First-principles data

Compound; Space group; System; Theory; Remark; Result
YBaBSe4; P21/m, #11; Cl_{Se} (site 1 of 3), substitution level 1/16; r²SCAN+D3(BJ)-ATM; -; "net spin moment of the cell 1 μB; largest spin moment on one atom 0.265 μB"
PtAu; P4/nmm; (100) surface, 11.2 Å film; WC; doubtful: it includes the strain energy of another functional's geometry; surface energy 1.97 J/m²
GaAlNi5Mn; Fmm2, #42; -; MACE-MPA-0 (machine-learned potential); -; energy of mixing from MnNi5Ga2 and MnNi5Al2 in the I4/mmm structure -1.934 meV/atom
NbHf6C7; R-3m, #166; V_{C}[0] (site 4 of 4), relative to the pure elements, supercell of 42 atoms; r2SCAN meta-GGA; -; defect formation energy 1.46 eV
SrPtSb; P-6m2; (11-20) surface, 11.3 Å film; PET-MAD-S 1.6 (machine-learned potential); -; surface energy 0.92 J/m²
PdZr2Si2; Immm, #71; -; r2SCAN meta-GGA; -; volume 17.0 Å³ per atom
Ca2LaCu4Si4; Immm; neutral Cu vacancy (3-fold site), 33-atom cell, from the pure elements; SevenNet-l3i5 (machine-learned potential); -; defect formation energy 1.07 eV
Ga2Si2O7; P21/c, #14; (010) facet, 9.4 Å thin film; BEEF-vdW; doubtful: it includes the strain energy of another functional's geometry; surface energy 0.97 J/m²
Sn2Au3Pd2; C2/m, #12; -; r2SCAN meta-GGA; -; "lattice constant a 9.258 Å; lattice constant b 3.548 Å; lattice constant c 7.826 Å; density 13.48 g/cm³; mean distance to the nearest neighbour 2.755 Å; β of the conventional cell 93.60 °"
ZnBeTe2; Cm, #8; Al_{Zn} (site 2 of 2), substitution level 1/8; SevenNet-0+D3(BJ) (machine-learned potential); -; substitution energy -0.13 eV
Sr2MoWO8; I-4m2; -; HSE06 hybrid DFT; -; calculated band gap 5.77 eV
Rb2RuCl5Br; I4mm; (100) surface, 10.6 Å film; r2SCAN meta-GGA; -; largest spin moment on one atom 1.465 μB
AlSrBa2O; P4/mmm, #123; -; vdW-DF3-opt1; -; density of states within about 0.4 eV of the Fermi level 0.675 states/eV per atom
Mn2Sr2OSe2F2; I4/mmm, #139; As_{Se}, substitution level 1/8; SOGGA; doubtful; "net spin moment of the cell 0.000 μB; largest spin moment on one atom 4.065 μB"
Hf2CaBaO6; Imm2, #44; N_{O} (site 2 of 3), substitution level 1/18; SevenNet-0 (machine-learned potential); -; substitution energy 5.19 eV
Au4Ti3Zr; P4mm, #99; O_{i}[0], calculated in a cell of 32 atoms; r2SCAN meta-GGA; -; density of states within about 0.4 eV of the Fermi level 0.523 states/eV per atom